Simulation summary

Calculations on a defect pair of a Te dopant on an As site and an interstitial H atom in AlAs (aluminum arsenide) with r²SCAN (remark: Te_As–H_i(+2) is lower with its parts further apart) yield an E(2+/0) - E_VBM of 0.19 eV.
With r2SCAN with HSE06 band edges, we obtain for a P dopant on a Se site in FeSbSe in P21/c an acceptor ionization energy (0/−) of 0.74 eV and an E_CBM - E(0/−) of 0.42 eV.
With HSE06, we obtain for a C dopant on an O site in Bi2O2(SO4) in C2/c (site 8f at 0.09 0.36 0.78) (remark: further charges may be stable) an E(4+/2−) - E_VBM of 2.32 eV and an E_CBM - E(4+/2−) of 1.71 eV.
Calculations on Se on P's site in Ca3Ge2P4 in P21/c (site 4e at 0.0 0.56 0.75) with HSE06 yield an E(+/0) - E_VBM of 1.34 eV and a donor ionization energy (+/0) of 0.04 eV.